Computed values

r2SCAN run on (110) AgInIrMg surface (F4̄3m), t_film = 4.6 Å finished: work function φ = 3.97 eV
LDA run on (010) Si₃Ti₂V surface (Amm2), t_film = 7.5 Å finished: work function φ = 4.64 eV
r2SCAN run on Se₃Zr, antimony atom occupying a selenium lattice site (Sb_Se) (3-fold site) in a sheet, Sb doping level: 8.33% (remark: doubtful: the cells may differ in a second way, such as a distortion that only some of them made, so their differences needn't come from the stated change) finished: work function φ = 5.40 eV
PBEsol run on (100) CaSn₂Zn₂ surface (I4/mmm), t_film = 4.5 Å finished: work function φ = 3.91 eV
PBEsol run on (110) CuPdV₃ surface (I4mm), t_film = 8.5 Å finished: work function φ = 4.78 eV
HSE06 run on (110) Ni₅Pt₄ surface (C2/m), t_film = 6.7 Å finished: work function φ = 4.60 eV
HISS run on Bi₂HgSn, (112̄0)-oriented film, around 9 Å thick, {110} surface in the parent cubic setting, substitutional Zn on the outermost Hg sites finished: work function φ = 4.56 eV
r2SCAN run on (101̄0) GaNiZr surface (P6̄2m), t_film = 11.8 Å finished: work function φ = 3.82 eV
HSE06 run on (110) MgPd₃Sc₂ surface (P4/mmm), t_film = 9.3 Å finished: work function φ = 3.76 eV
r²SCAN+SOC run on (001) IrMo₃Pt₂ surface (P2/m), t_film = 13.3 Å finished: work function φ = 5.09 eV
LDA run on BiGeSbTe₄, lead atom occupying a bismuth lattice site (Pb_Bi) in a sheet, 1/4 substitution (remark: doubtful: the k-mesh, or the interpolation on it, may be too coarse) finished: work function φ = 5.36 eV
r2SCAN run on (110) RuSc₂Sn surface (P4/mmm), t_film = 6.8 Å finished: work function φ = 4.03 eV
HSE06 run on (100) MoSiZr surface (Pnma), t_film = 10.4 Å finished: work function φ = 2.92 eV
HSE06 run on As₂Se₃, bromine atom occupying a selenium lattice site (Br_Se) (3-fold site) in a sheet, 1/27 substitution finished: work function φ = 4.80 eV
r²SCAN+SOC run on Ti5Ru3 (P4/mmm), (110) surface, 4.3 Å film finished: work function φ = 4.24 eV
TM run on NbIr2Cu, (100) film, about 8 Å thick ({110} on the underlying tetragonal axes), with Ag for the outermost Cu finished: work function φ = 4.66 eV
r2SCAN run on (101̄0) Ca₂Ga₃Ru surface (P6₃/mmc), t_film = 4.7 Å finished: work function φ = 2.57 eV
GAM run on (110) AgInPdZn surface (F4̄3m), t_film = 4.5 Å finished: work function φ = 4.06 eV
PBEsol run on (110) Br₄F₂Rb₂Ta surface (C2/m), t_film = 11.9 Å finished: work function φ = 3.52 eV
PBEsol run on (101) Au₂Hf₂In surface (P4₂/mnm), t_film = 10.2 Å finished: work function φ = 4.03 eV
r2SCAN run on (112̄0) Al₃NbTi₂ surface (P3̄m1), t_film = 9.0 Å finished: work function φ = 4.41 eV
r²SCAN+D3(BJ)-ATM run on (112̄0) Ag₂Cu₅ surface (R3̄m), t_film = 4.0 Å finished: work function φ = 4.29 eV
HSE12s run on (100) ordered Ba₀.₅Ca₀.₅ surface (P4/nmm), t_film = 9.3 Å finished: work function φ = 2.51 eV
HSE06 run on (100) Cu₂InPd₈ surface (C2/m), t_film = 19.8 Å finished: work function φ = 4.81 eV
LDA run on (110) half-Heusler BiNiSc surface, t_film = 10.9 Å finished: work function φ = 4.06 eV
r²SCAN+D3(BJ) run on (010) CuSc₃ surface (Immm), t_film = 7.1 Å finished: work function φ = 3.48 eV
TM run on (100) Hf₂N₃Ti surface (P2₁/m), t_film = 10.8 Å finished: work function φ = 3.98 eV
N12 run on AlAu₂Ca₂, (100)-oriented film, ~15 Å thick, indexed on the ordered crystal's axes, outermost Au replaced by Hg finished: work function φ = 2.47 eV
r2SCAN run on (112̄0) BaNi₂Si surface (R3̄m), t_film = 12.0 Å finished: work function φ = 2.67 eV
r2SCAN run on Fe2PtNi (R-3m), (11-20) surface, 3.9 Å film finished: work function φ = 4.58 eV
r²SCAN+SOC run on (110) Hf₅In surface (P4/mmm), t_film = 8.8 Å finished: work function φ = 3.92 eV
r2SCAN run on (101̄0) AsCoNi surface (P6̄2m), t_film = 15.6 Å finished: work function φ = 4.82 eV